First-principles data

Compound  Space group  Case  Functional  Remark  Result
rhodium metal (Rh)  Fm-3m  free-standing (111) slab, 1.76 nm thick,, 8 atomic planes, ordered array of 8 N adatoms per nm² on the upper surface  r2SCAN  magnetic here, unlike the bulk, perhaps spuriously; the adsorbed layer is unstable against desorbing as molecules  perpendicular offset Δz of N above the highest-lying atom of the film 1.07 Å; smallest N adatom–Rh nearest-neighbour separation 1.85 Å
coherently strained Rh film on a MoS2 monolayer  -  -  r2SCAN+rVV10  -  in-plane biaxial strain relative to the film's own bulk fcc (111) (positive = tensile) 18.4 %
fragmentation of adsorbed RuCl2(CO) into RuCl2 and CO adspecies on Al-terminated RuAl(100)  -  -  harmonic transition-state theory on optB88-vdW//rev-vdW-DF2  the same calculation in rev-vdW-DF2 missed its lab check on barriers; the saddle has no imaginary mode on a rigid slab  200 °C forward rate constant, log10(k/s⁻¹) -8.0; 300 °C forward rate constant, log10(k/s⁻¹) -4.2; 400 °C forward rate constant, log10(k/s⁻¹) -1.5; log10 of the reverse rate constant in s⁻¹ at 300 °C, per site at unit coverages 8.0
Ge(HO2)2(OH)4²⁻ ion in water solution  -  octahedral, singlet, ligand bound by 2 O, protonated at O ×2; ligand, in any protonation state: peroxide  B3LYP-D4/C-PCM with 12 explicit outer waters  -  mean germanium–ligand oxygen bond length 2.008 Å; ⟨r(Ge–O_OH)⟩ 1.883 Å; number of H-bonds donated by the solute to the outer waters 3; number of hydrogen bonds donated to the solute by outer-shell water molecules 11
methylated amorphous SiO2 (a model of SiOCH), with 2.8 Si-CH3 and 1.4 OH per nm²  -  reaction phenol → OPh* + H* (by O-H scission, opening one of the surface's Si-O bonds), 1.45 nm² cell  r2SCAN+rVV10  not checked against measurements; one patch of a glass that a learned potential made; the slab may have a lower form  energy change of reaction from isolated reactants to adsorbed products -0.87 eV
HCOOH(ads) on bare α-phase Al2O3(0001)  -  associative (non-dissociative) adsorption at 0.73 nm⁻²  rev-vdW-DF2//r2SCAN+rVV10  at best metastable, as a reacted form is lower in r2SCAN+rVV10  adsorption energy (negative if bound) -1.35 eV
interstitial C at the Σ3 (112)[1-10] symmetric tilt grain boundary in fluorite CoSi2  -  solute coverage of 0.96 nm⁻²  r2SCAN + Landauer transport  this method missed its lab check on pure metals' clean boundaries; may not be converged  solute contribution to the specific grain boundary resistance 0.060 fΩ m²; RA product 1.76 fΩ m²; ⟨R⟩, average electron reflection probability 58.8 %; G/A (Landauer) 0.3338 ×10¹⁵ S/m²
gas-phase protolysis Rh(cod)Cp + N2H4 → Rh(NH2NH)(cod) + CpH  -  cod: 1,5-cyclooctadiene  r2SCAN-D4//ωB97X-D3(BJ)  the same calculation in ωB97M-V missed its lab check on transition metals' reaction enthalpies  ΔH of reaction at 298 K 115.7 kJ/mol
non-crystalline InGaZnO4 with 6.9 surface OH per nm²  -  reaction O-H* + O-ZnEt* → (O)2Zn* + C2H6 (later ligand exchange; following O-H* + ZnEt2 → O-ZnEt* + C2H6; the grafted Zn is bonded to two O of the surface), 1.16 nm² simulation cell  r2SCAN+rVV10  may be largely strain; one patch of a glass that a learned potential made  ΔZPE of reaction (to separated products) -0.02 eV
Al5W  P6_322  interstitial Cl atom  r2SCAN  -  Ω_rel (supercell size: 216 sites) 25.5 Å³; d_min(defect–Al) 2.20 Å
wurtzite AlN with Hf on 8.33% of the cation sites and C on 8.33% of the anion sites  -  stress-free, one quasi-random Al44Hf4C4N44 cell, single domain  r2SCAN+rVV10  this method missed its lab check  piezoelectric charge coefficient (d33) 8.3 pm/V; piezoelectric charge coefficient (d31) -3.1 pm/V; piezoelectric charge coefficient (d15) -2.0 pm/V; effective d33,f of a film clamped by its substrate, along c 6.36 pm/V
cubic (zinc blende) AlN with 12.5 cation% substitutional Zn and compensating N vacancies (4.17% of N sites)  -  fully relaxed, single Al42Zn6N46 SQS  HSE06 on r2SCAN+rVV10 geometries  not checked against measurements  VBM relative to wurtzite, aligned at the anions 0.12 eV; CBO with respect to the wurtzite phase (anion-aligned, positive if higher than in wurtzite) 0.11 eV
the reaction O2* → 2 O* on Ru(0001) precovered with 5.9 C2H5 per nm²  -  1.02 nm² cell  harmonic transition-state theory on r2SCAN+rVV10//rev-vdW-DF2  the same calculation in rev-vdW-DF2 missed its lab check on clean surfaces' barriers; any barrier to entering the layer is left out; no saddle was found on the path  log₁₀ of the reaction probability per gas-surface collision at 300 °C, without blocking by the layer 0.0
beta-silicon nitride  -  Re-for-Si substitution, spin magnetic moments of 2 and 1 μB in charge states +1 and 0, respectively  HSE06  -  mass-weighted lattice relaxation ΔQ between the +1 and 0 charge states 1.72 amu^½ Å; maximum displacement of any atom between the q = +1 and q = 0 geometries 0.11 Å
polar orthorhombic (Pca21) ZrO2 with Sr on 6.25% of the cation sites and compensating vacancies on 3.12% of the O sites, with the dopants filling adjacent cation planes in turn, normal to the polar phase's b axis  -  stress-free, Zr30Sr2O62 cell  r2SCAN+rVV10  not checked against measurements  K_VRH 193 GPa; Hill shear modulus, G_H 93 GPa
Si(100)(2×1) with two H atoms per dimer (one on each Si)  -  etch step (*Si)2(*SiH)Si(OH) + HF(g) → (*Si)(*SiH)SiF(OH) + *SiH (HF breaking the Si-Si back bond), lateral cell size: 1.18 nm²  r2SCAN+rVV10  -  ΔE_ZPE, adsorbed reactant to TS -0.13 eV; ZPE correction to E_TS (referenced to the separated reactants) -0.05 eV; zero-point energy term in the adsorption energy of the pre-reaction complex 0.09 eV; ΔZPE of reaction, from isolated reactants to product 0.03 eV